DFT results

a-InGaZnO (In:Ga:Zn = 2:2:1), 10 non-hydroxyl O atoms (those within 4 Å of the defect) at interstitial H (charge -1; as a hydroxyl; nearest metals Zn at 2.6 Å, In at 2.7 Å, In at 2.8 Å, In at 3.0 Å and Ga at 3.2 Å) by DFT-r2SCAN (remark: not checked against measurements; a learned potential made the glass; metals trap two of the electrons, and in HSE06 such forms are almost never as stable as charge +1; includes a lasting rearrangement of the glass; without the cell's charged background, about 0.2 eV higher per unit of positive charge) → mean initial-state O 1s core-level shift (CLS) in binding energy vs. the same atoms without the defect -0.30 eV